First-principles data

DFT (r2SCAN) run on interstitial B at the (114)[1-10] symmetric tilt grain boundary in C11b WSi2, one solute atom per 0.82 nm² (remark: not checked against measurements) finished: ΔE_seg,surf vs interstitial site in bulk WSi₂, most stable site on either fracture surface, negative if bound = -2.90 eV